DFT results

When La migration by the interstitial mechanism in cubic La2O3 in Ia-3 (charge: 3, path: the easiest) is calculated with HSE06 on a learned potential's paths, the migration energy ΔEm is 1.10 eV.

When O vacancy diffusion in pyrochlore Lu2Ru2O7 (ion charge: -2, path: the easiest) is calculated with r2SCAN on a learned potential's paths, the migration energy ΔEm is 0.74 eV.

We ran DFT (r2SCAN) on In migration by the interstitial mechanism in GaSb in F-43m (zinc-blende, charge +1) and found that its migration barrier in all three dimensions is 1.41 eV.

When N(i) diffusion in ordered Hf0.5Zr0.5O2 (ordered ferroelectric, charge state +3) is calculated with CCSD(T) embedded in RPA+ (remark: this method missed its lab check), the activation energy for migration along [1 -1 0] is 1.19 eV.

We ran DFT (r2SCAN) on Ti migration by the interstitial mechanism in C (diamond-cubic, charge 0) and found that its migration energy for three-dimensional diffusion is 1.57 eV.

We ran DFT (r2SCAN) on Ca migration by the interstitial mechanism in SrTiO3 (tetragonal, charge +2) (remark: this method missed its lab check) and found that its migration energy for three-dimensional diffusion is 1.40 eV.

When Fe(i) diffusion in SiO2 (silica) (α-quartz, charge state +1, unpaired electrons: 3) is calculated with RPA+ on r2SCAN's orbitals (remark: this method missed its lab check), the activation energy for migration along [0 0 1] is 0.16 eV.

We ran hybrid DFT (HSE06) on Ag(i) diffusion in LaAlO3 (lanthanum aluminate) (rhombohedral, charge state +2, unpaired electrons: 1) (remark: this method missed its lab check) and found that its migration energy for three-dimensional diffusion is 1.73 eV.